Computed values

According to r²SCAN+rVV10, Ge3Sn [P3m1] has a formation energy of 0.07 eV per atom.

According to r²SCAN+D3(BJ)-ATM, Zr3S2Se4 [C2/m] has a hole mass (harmonic mean over directions) of 0.614 m_e.

According to r²SCAN, magnesium telluride [F-43m] has a formation energy of -1.06 eV per atom. Measurements on MgTe (wurtzite (B4), P63mc) find a formation enthalpy of -208 kJ/mol (298 K).

According to r²SCAN, Zr5SiSn3 [P63/mcm] has a density of 7.282 g/cm³, a mean distance to the nearest neighbour of 2.847 Å, a lattice constant a of 8.677 Å, a lattice constant c of 5.878 Å and a mean distance from the Si site to its 8 nearest neighbours of 2.742 Å.

At the GGA-PBE level, Ba2LaTaO6 [R-3] (-2.25% uniaxial strain along [0001], other dimensions held) shows a mean distance to the nearest neighbour of 2.194 Å, a shortest distance from O to its first shell of neighbours of 2.013 Å and a longest distance from O to its first shell of neighbours of 2.013 Å.

At the PET-OMAD-S (machine-learned potential) level, V5B2Si [I4/mcm] (-1% uniaxial strain along [110]) shows an energy relative to the unstrained cell of 1.300 meV/atom and a uniaxial stress, positive in tension of -3.846 GPa.

At the GGA-PBEsol level, Li2TiWO6 [R3] (at 6 GPa) shows a lattice constant a of 5.000 Å, a lattice constant c of 13.63 Å, a density of 5.768 g/cm³ and a mean distance to the nearest neighbour of 1.873 Å.

According to GGA-PBE, InAg7O4 [C2/m] has a density of states within about 0.4 eV of the Fermi level of 0.072 states/eV per atom.

According to GGA-PBEsol, BAlNAs [Pmc21] (remark: doubtful: the gap is so narrow that the bands may be crossed or inverted) has a calculated band gap of 0.08 eV.

At the GGA-PBE level, a sheet of ZrAsBr (+4% biaxial strain in its plane) shows a lowest optical phonon at the zone centre (negative if imaginary) of 75.28 cm⁻¹.

At the r²SCAN+SOC level, Sr3AsBi [Pm-3m] (at 1.5 GPa) shows a volume of 38.5 Å³ per atom.

According to GGA-PBEsol, Mg2GaAl3O8 [Cm] (-1.2% uniaxial strain along [010]) has a lattice constant a of 16.89 Å, a lattice constant b of 3.076 Å, a lattice constant c of 5.433 Å, a density of 3.870 g/cm³, a mean distance to the nearest neighbour of 1.903 Å and a shortest distance from O to its first shell of neighbours of 1.756 Å.